Simulation summary

r²SCAN+rVV10 predicts that a substrate-free Hf0.5Zr0.5O2 film with a thickness of 5 cation layers, cut parallel to the (111) plane of the polar Pca21 crystal (polar c axis, alternating Hf and Zr planes, 4 O adsorbed as peroxide on each surface per 45 Å² cell) (remark: not checked against measurements; the k-mesh can miss a band edge) has an electron affinity χ of the positively poled surface, referenced to the bulk conduction band minimum of 2.92 eV and an electron affinity E_vac − EC (bulk EC, surface with negative bound polarization charge) of 4.03 eV. r²SCAN+rVV10 gives a free-standing (001) film of 6 cation layers cut from brookite (Pbca) TiO2 (indexed on a 9.2 × 5.4 × 5.1 Å cell, with 2 HCl taken up on each face per 50 Å² cell) (remark: not checked against measurements; sensitive to the arrangement of H; the k-mesh can miss a band edge) an electron affinity from the bulk CBM, averaged over both surfaces of 5.44 eV. r²SCAN+rVV10 gives a substrate-free ZrO2 film with a thickness of 4 cation layers, cut parallel to the (111) plane of the polar Pca21 crystal (c-axis polarization, 1×2 surface periodicity, positive face gaining and negative face losing 1 O²⁻ per 92 Å²) (remark: not checked against measurements; the k-mesh can miss a band edge) an electron affinity χ of the positively poled surface, referenced to the bulk conduction band minimum of 2.98 eV and an electron affinity E_vac − EC (bulk EC, surface with negative bound polarization charge) of 2.75 eV. one-shot HSE06 on r²SCAN+rVV10 orbitals and geometries predicts that the 5-cation-layer free-standing (11-20) slab of hexagonal wurtzite AlN (P63mc) (zero adsorbate coverage) (remark: not checked against measurements; the k-mesh can miss a band edge) has an electron affinity from the bulk CBM, averaged over both surfaces of 1.33 eV. one-shot HSE06 on r²SCAN+rVV10 orbitals and geometries gives a substrate-free HfO2 film with a thickness of 8 cation layers, cut parallel to the (100) plane of the polar Pca21 crystal (c as the polar axis, uptake of 2 H2O per surface in a 25 Å² cell) (remark: not checked against measurements; sensitive to the arrangement of H; the k-mesh can miss a band edge) an electron affinity from the bulk CBM, averaged over both surfaces of 0.76 eV. r²SCAN+rVV10 gives a free-standing rutile (P42/mnm) GeO2(110) slab with 4 cation layers (2×1 in-plane cell, uptake of 2 H2O per face per 36 Å²) (remark: not checked against measurements; sensitive to the arrangement of H; the k-mesh can miss a band edge) an electron affinity from the bulk CBM, averaged over both surfaces of 4.53 eV. r²SCAN+rVV10 predicts that the 10-cation-layer free-standing (11-20) slab of hexagonal wurtzite ZnO (P63mc) (bare slab, in-plane cell relaxed, areas from the unrelaxed cell) (remark: not checked against measurements; the k-mesh can miss a band edge) has an electron affinity from the bulk CBM, averaged over both surfaces of 5.07 eV. one-shot HSE06 on r²SCAN+rVV10 orbitals and geometries predicts that a free-standing (111) film of 5 cation layers cut from cubic (fluorite, Fm-3m) CeO2 (with 7 H2O taken up on each face per 51 Å² cell) (remark: not checked against measurements; some molecules are loosely bound and turn easily; sensitive to the arrangement of H; one-shot gaps come out too wide in this compound; the k-mesh can miss a band edge) has an electron affinity from the bulk CBM, averaged over both surfaces of 2.10 eV.